Within RPBE//rev-vdW-DF2, the reaction N2* → 2 N* on Mo(110) precovered with 16.9 Si per nm² (1.12 nm² cell) (remark: the barrier may be too high, as the path starts above the reactants' lowest state; a lower path, on which other bonds change too, may exist) is found to have a barrier height from the adsorbed reactant to the transition state of 2.03 eV, a reverse reaction barrier with respect to separately adsorbed products of 2.89 eV and a transition-state energy referenced to the vapour-phase reactant of 2.09 eV. Within optB88-vdW//rev-vdW-DF2, the reaction Ru(dmbd)(CO)2* → Ru(CO)2* + dmbd* on Ru(0001) (dmbd: 2,3-dimethylbutadiene) (remark: the same calculation in rev-vdW-DF2 missed its lab check; an earlier saddle may be higher; only an estimate, as no saddle converged) is found to have a barrier height from the adsorbed reactant to the transition state of 1.17 eV.